DFT results

When VMnIr2 (P4/mmm, No. 123) is calculated with DFT-r2SCAN, the ΔH_f is -0.5 eV per atom.
When K2BaBe2H8 (R-3m, No. 166) is calculated with DFT-r2SCAN, the ΔH_f is -0.4 eV per atom.
When KCuPuBr6 (C2/c, No. 15) is calculated with r2SCAN+U+rVV10, the ΔH_f is -1.4 eV per atom.
We ran r2SCAN+rVV10 on Mn2VSe6 (C2/m, No. 12) and found that its ΔH_f is -0.7 eV per atom.
When SrAu6Al (P4/mmm, No. 123) is calculated with DFT-r2SCAN, the ΔH_f is -0.4 eV per atom.
We ran r2SCAN+U on Na2FeAtO6 (P21/c) and found that its ΔH_f is -1.2 eV per atom.
We ran DFT-r2SCAN on Ca2NiPt3Ge4 (P-4m2, No. 115) and found that its ΔH_f is -0.8 eV per atom.
When NbVFe (Amm2, No. 38) is calculated with DFT-r2SCAN, the ΔH_f is -0.1 eV per atom.